[r2SCAN on HSE06 geometries] ferroelectric orthorhombic hafnium oxide, Zr-for-Hf substitution paired with a La-for-Hf substitution, spin-1/2 center with charge 0 and roughly C1 symmetry (remark: a lower, rearranged state exists; the electron may be partly the host's own): total hafnium spin population = -0.02 electrons, total lanthanum spin population = 0.03 electrons, total oxygen spin population = 0.99 electrons, total zirconium spin population = 0.00 electrons
[all-electron r2SCAN ΔSCF on r2SCAN+rVV10 geometries] gaseous trimethylbismuth (BiMe3), C atom (bonded to 3 H and Bi; one of 3 alike), free molecule (remark: its lab check passed, but lacked some of these elements): XPS chemical shift of C 1s vs. C bonded to 4 H in CH4(g) = -1.35 eV
[r2SCAN] interstitial H in amorphous In-La oxide (In:La = 5:1), charge -1, as a hydroxyl whose O is bonded to In at 2.21 Å, In at 2.27 Å, La at 3.05 Å, with the next O 1.92 Å from H (remark: a learned potential made the glass; this method's wavenumbers just missed their lab check): calculated harmonic O-H stretch frequency = 3427 cm-1, O-H bond length = 0.980 Å, H Bader charge = 0.58 e
[HISS] a Si vacancy near the interface of HfO2 on Si(001), 4.6 Å into the Si from interface 2, the lower (001) face of Si against HfO2, at a site bonded to 4 Si (remark: one site in one model; the same calculation in HSE06 missed its lab check): ε(+2/0) − E_VBM, Si = 0.07 eV
[r2SCAN] aluminum nitride, Zr-for-Al substitution paired with a Hf-for-Al substitution, ground-state configuration in each charge state (remark: not checked against measurements): relaxation volume in charge state +1 with the Fermi level at the valence band maximum = 18.0 Å3, ΔV_rel (q = +1, E_F = E_C) = 24.8 Å3, linear strain dependence of the formation energy under in-plane biaxial tension on (001), defect charge +1, Fermi level pinned at the valence band edge = -302 meV/%, lowest slope of formation energy vs. tensile strain among defect orientations, uniaxial stress along [100], charge +1, Fermi level at the valence band maximum = -123 meV/%, upper limit over orientations of the formation energy vs. tensile strain slope, uniaxial stress along [100], charge +1, Fermi energy at the valence band edge = -85 meV/%
[DD-RSH-CAM] LiNbO3-type lithium tantalate, Nb-for-Li substitution: d_NN(Nb–O) at q = +1 = 2.17 Å, displacement of Nb from the lattice site in charge state +1 = 0.23 Å, d_NN(Nb–O) at q = 0 = 2.18 Å, displacement of Nb from the lattice site in charge state 0 = 0.38 Å, d_NN(Nb–O) at q = -2 = 2.19 Å, displacement of Nb from the lattice site in charge state -2 = 0.42 Å
[PBEsol ΔSCF on r2SCAN+rVV10 geometries] Si(100)-(2×1), with one F on each dimer atom, surface F atom (bonded to Si of the adsorbate; 0.1 Å below the adsorbate-free surface's top heavy atom) beside reacted trisilylamine (split into FH8NSi3 (with F from the slab, with no bond to the surface) and H (on Si)), coverage 0.85 per nm² (remark: its lab check passed, but had no case like this; other products may be lower): E_B(F 1s) (adsorbate-free surface E_vac = 0, calibrated to one experimental line) = 691.76 eV
[r2SCAN+rVV10//rev-vdW-DF2] dissociation of adsorbed N2H4 into adsorbed NH2NH and H on PF3-precovered Mo(110) (3.6 PF3 per nm²), 1.12 nm² of surface per periodic cell (remark: not checked against measurements): energy change of the surface reaction, each species adsorbed on its own = -0.96 eV
[r2SCAN] Ga-Zn-O in the amorphous phase (Ga:Zn at. ratio 2:1), 12 non-hydroxyl O atoms (those within 4 Å of the defect) at interstitial H (charge -1; as a hydroxyl; nearest metals Ga at 2.5 Å, Ga at 2.5 Å, Ga at 2.6 Å, Ga at 3.0 Å and Ga at 3.1 Å) (remark: not checked against measurements; a learned potential made the glass; metals trap two of the electrons; includes a lasting rearrangement of the glass; without the cell's charged background, about 0.2 eV higher per unit of positive charge): site-averaged initial-state O 1s CLBE shift relative to the same sites without the defect = -0.18 eV
[LAK on r2SCAN geometries] amorphous In-Ga-Zn-O (In:Ga:Zn = 1:2:1), O atom (bonded to 1 In, 2 Ga and 1 Zn; 3.28 Å from the defect) at an O vacancy (charge 0; the missing O was bonded to 2 In, 1 Ga and 1 Zn; nearest metals Zn at 1.7 Å, In at 2.1 Å, In at 2.1 Å, Ga at 2.5 Å and In at 3.3 Å) (remark: such values missed their lab check; a learned potential made the glass): oxygen-17 quadrupolar coupling C_Q = -2.01 MHz
[LAK + Landauer transport] W at the Σ3 (112)[1-10] symmetric tilt grain boundary in fcc Rh, substituting for Rh, 5.65 solute atoms per nm² (remark: the same calculation in r2SCAN missed its lab check on pure metals' clean boundaries; the solute hardly binds there; the solute's site lies off the boundary plane; may not be converged): excess specific resistance relative to the clean boundary = 0.232 fΩ m², area-normalized resistance = 0.580 fΩ m², mean electron reflection probability = 57.5 %, areal Landauer conductance = 0.9920 ×10¹⁵ S/m²
[rev-vdW-DF2//r2SCAN+rVV10] Ta(110) + 0.8 Br nm⁻² (terrace), etch step *Ta + *Br → TaBr(g) (the Ta is an adatom, and takes Br from the terrace), simulation cell with a 1.23 nm² cross-section parallel to the surface (remark: not checked against measurements; its electronic state is in doubt; the open-shell product is less sure; the product is barely a minimum): desorption energy of the volatile product = 6.83 eV
[RPBE ΔSCF on r2SCAN+rVV10 geometries] adsorbate-free (111) surface of CoSi2 with Si/Co/Si as its top three atomic layers, surface Co atom (bonded to 7 Si, and to Hf of the adsorbate; 0.5 Å below the adsorbate-free surface's top heavy atom) beside intact adsorbed HfI4, adsorption density 0.91 nm⁻² (remark: its lab check passed, but had no case like this; its calibration, in a metal, may not carry over; at best metastable, as a reacted form is lower): binding energy of the Co 2p3/2 photoemission line (zero at the Fermi level, calibrated using one measured line) = 778.77 eV
[PBEsol] bare Ir(111) surface, band of the C-H stretch of CH3 bonded to N (the lower in wavenumber of 2 such; 3 modes per cell) at the reacting site after the step Hf(NMe2)4 → Hf(NMe2)3* + NMe2*, cell covering 1.0 square nanometres (remark: the product may have lower forms): mean length of the bonds involved in the stretch = 1.119 Å
[r2SCAN] InSb (space group F-43m) doped with 2.3×10²⁰ cm⁻³ Ge occupying 1.56% of the Sb sublattice, periodic doping with neutral atoms, cell held at the pristine r2SCAN+rVV10 size and shape (remark: not checked against measurements): average linear lattice strain if the cell were allowed to relax = -0.112 %, relative change in lattice parameter per unit dopant concentration = -4.97 Å3, calculated lattice-strain component of ΔE_g upon doping = 0.020 eV
[r2SCAN ΔSCF on r2SCAN+rVV10 geometries] hydroxylated bixbyite Y2O3(111) substrate with 3.1 × 10¹⁴ bridging OH groups/cm², C atom (in C2H5O; bonded to 3 H and C) of reacted EtOH (split into C2H5O (on Y) and H (on O)), adsorption density 0.52 nm⁻² (remark: its lab check passed, but had no case like this; other products may be lower): E_B(C 1s) (adsorbate-free surface E_vac = 0, calibrated to one experimental line) = 289.05 eV
[r2SCAN+rVV10 + harmonic transition-state theory on rescaled rev-vdW-DF2 geometries and vibrations] inward transport of H at the Al-terminated γ-TiAl(110) surface, indices of the four-atom cell, the most weakly bound atom of an adsorbed layer of 10.2 H atoms/nm² (7 per cell), with the others left on the surface, from its most stable site up to 2.15 Å deep to that 2.15 to 5 Å deep, no tunneling (remark: not checked against measurements; the slab may have a lower magnetic state): log10 k (k in s⁻¹) at 200 °C = 7.0, log10 k (k in s⁻¹) at 300 °C = 8.0, log10 k (k in s⁻¹) at 400 °C = 8.7
[PBEsol] amorphous InGaZnO4 with 6.9 OH per nm², band of the O-H stretch of hydrogen-bonded OH bonded to Ga and In (one mode per cell) at the reacting site before the step O-H* + MoO2Cl2 → O-MoO2Cl* + HCl, 1.2 nm² cell (remark: one small patch, and a learned potential made the glass): mean length of the bonds involved in the stretch = 1.003 Å
[rev-vdW-DF2] β-phase Si3N4 (0001) surface with areal densities of 6.0 NH2/nm² and 6.0 NH/nm², band of the antisymmetric N-H stretch of NH2 bonded to Hf (the lower in wavenumber of 2 such; one mode per cell) at the reacting site after the step N-H* + N-Hf(NH2)3* → (N)2Hf(NH2)2* + NH3 (earlier: HfCl4 binds at N-H and loses Cl as HCl, then NH3 replaces the grafted group's Cl with NH2, releasing HCl (three times)), cell covering 1.5 square nanometres (remark: not checked against measurements; the product may have lower forms): infrared intensity per cell for polarization perpendicular to the surface = 0.0 km/mol
[rev-vdW-DF2] reaction SiCl4* → SiCl3* + Cl* on Ni-terminated δ-Ni2Si(100) (axes b < a < c) precovered with 15.3 Si per nm², 1.05 nm² of surface per periodic cell: breaking Si-Cl bond distance at the TS = 2.22 Å, magnitude of the TS imaginary frequency with the slab atoms held fixed = 34 cm-1, net Bader charge of the adsorbate at the transition state = -0.38 e, ZPE correction to E_a,fwd = -0.03 eV
[HSE06-D3(BJ)//r2SCAN+rVV10] clean GaSb(110), reaction NH3(g) → NH2* + H* (dissociative adsorption; NH2 goes to the Ga atom and H to the Sb atom) at two bonded surface atoms (bare Ga and bare Sb), 1.58 nm² cell (remark: r2SCAN+rVV10 missed its lab check on barriers): E_a (relative to the adsorbed state) = 2.22 eV, transition-state energy relative to the separated reactants = 0.98 eV, reverse barrier height E_b,rev = 0.68 eV
[r2SCAN] diffusion of the Ru vacancy along the coincidence interface of RuAl(110) with O-terminated α-quartz SiO2(0001), matched at 10:6 surface cells, rotated by 0°, SiO2 strained by 1.1% and -1% (remark: this method missed its lab check; an idealized interface; the host has moments that may be an artifact; not relaxed in its magnetic state; the interface was relaxed in a higher electronic state): segregation energy referenced to the identical defect in bulk RuAl (negative values favor segregation) = -2.66 eV
[r2SCAN+rVV10] NaCl-type AlN with 16.7% Ga and 16.7% Y substitution on the cation sublattice, fully relaxed, single Al32Ga8Y8N48 SQS: effective coordination number (ECN) of Al = 5.6, d_mean(Al), bond length = 2.059 Å, effective coordination number (ECN) of Y = 5.9, d_mean(Y), bond length = 2.273 Å, effective coordination number (ECN) of Ga = 5.3, d_mean(Ga), bond length = 2.095 Å
[r2SCAN] wurtzite GaN with Be on 12.5% of the cation sites and Hf on 12.5% of the cation sites, stress-free, one quasi-random Ga36Be6Hf6N48 cell, lowest unconstrained path found for polarization reversal in 48 formula units (remark: not checked against measurements): ferroelectric switching barrier = 84.7 meV per formula unit
[HSE06-D3(BJ)//r2SCAN+rVV10] fluorinated (0001)-oriented alpha-phase Al2O3, fluorine areal density 10.2×10¹⁴ cm⁻², ligand transfer F* + AlCl(CH3)2 → CH3* + AlFCl(CH3), which hands CH3 to a top Al atom (originally bonded to 2 O and 2 F; already with 2 CH3 in place of as many F), simulation cell with a 1.37 nm² cross-section parallel to the surface (remark: r2SCAN+rVV10 missed its lab check on barriers; a lower path may exist; other bonds change too; the barrier may be largely the molecule's release from another site; the product has a lower form; the starting surface has a lower form): highest overall barrier between any state and a later state, with the desorption step counted = 4.86 eV
[rev-vdW-DF2] transition state of N penetration into the stepped Ru(10-15) surface, Γ_N = 4.9 nm⁻² (5 atoms per cell), only the most weakly bound adatom displaced, between the most stable site 0–2.15 Å deep and the most stable site 2.15–4.3 Å deep: max. host atom displacement (combined effect of all N in the cell) = 0.43 Å, host deformation energy E_def (per cell, all N atoms combined) = 2.43 eV
[HSE06] interfacial N dangling bond backed by two Ga and one Al, with H added, in Si3N4 on the polar faces of Al0.25Ga0.75N, depth 1.0 Å in the Al0.25Ga0.75N, N-polar (000-1) face against Si3N4, interface 2 (remark: one site in one model; the defect moves or rebonds away from this site; a lower structure may be missing; not checked against measurements): H trapping energy relative to the H interstitial 5.8 Å into Al0.25Ga0.75N (positive = bound), E_F at the gap center of Al0.25Ga0.75N = 1.28 eV, E_b (positive = bound) vs. H_i at 5.8 Å depth in Al0.25Ga0.75N, E_F = E_CBM of Al0.25Ga0.75N = 0.35 eV
[HSE06] gallium nitride, Zn-for-Ga substitution paired with an Al-for-Ga substitution, charge 0, spin 1/2, about C1 symmetry, nucleus: N with 3 Ga at 1.95 Å and 1 Zn at 2.24 Å, with the most spin: a_iso(¹⁴N) = 22.7 MHz, ¹⁴N anisotropic hyperfine constant b (A∥ = a + 2b) = 28.1 MHz, ¹⁴N quadrupole coupling constant e²qQ/h = 3.91 MHz, η_Q = 0.00, net unpaired spin inside the atomic Voronoi polyhedron = 0.588 electrons, atomic s spin population ρ_s (PAW sphere) = 0.016 electrons
[PBEsol on HSE06 geometries] diamond (carbon), S at a substitutional site paired with Mg at a substitutional site, charge +1, spin 1/2, about C3v symmetry, nucleus: C with 4 C at 1.54 to 1.57 Å, 2.55 Å from the atom with the most spin, mean of 3 alike: isotropic HFCC for ¹³C = 10.1 MHz, axial component b of the carbon-13 hyperfine tensor (A∥ = a + 2b) = 0.60 MHz, net unpaired spin inside the atomic Voronoi polyhedron = 0.006 electrons
[r2SCAN+rVV10] antipolar orthorhombic (Pbca) ZrO2 with La on 3.12% of the cation sites and Cl on 1.56% of the anion sites, stress-free, one quasi-random Zr31LaO63Cl cell: effective coordination number (ECN) of Cl = 3.2, d_mean(Cl), bond length = 2.516 Å
[r2SCAN] extra Ag atom in organosilicate glass (SiCOH) with one methyl group to three Si, defect charge 0, ensemble average over cells (remark: not checked against measurements; the glass is a bond-switching model; a lower path may be missing): barrier to diffuse 10 Å from its lowest-energy site = 0.42 eV
[HSE06] rutile titanium dioxide, Pd-for-Ti substitution, charge -2, spin 1, about D2h symmetry, nucleus: O with 2 Ti at 1.86 Å and 1 Pd at 2.16 Å, 2.16 Å from the atom with the most spin, mean of 4 alike: Fermi contact hyperfine coupling a_iso of ¹⁷O = -30.1 MHz, axial component of the ¹⁷O hyperfine tensor, (A∥ − A_iso)/2 = -6.84 MHz, C_Q(¹⁷O) = -2.43 MHz, η_Q = 0.82, net unpaired spin inside the atomic Voronoi polyhedron = 0.082 electrons, atomic s spin population ρ_s (PAW sphere) = 0.007 electrons